First-principles data

Crystal  System  Functional  Reaction barrier referenced to the separately adsorbed reactants [eV]
elementary step CH₃N(C)CH₂C* + O* → CH₃N(C)CHC* + OH* on Ni(111)  -  RPBE//rev-vdW-DF2  1.22
reaction Ir(C2H4)2(acac)* + O* → Ir(CH3C(O)CC(CH3)O)(C2H4)2* + OH* on Ir(211)  acac: acetylacetonate  RPBE//rev-vdW-DF2  1.42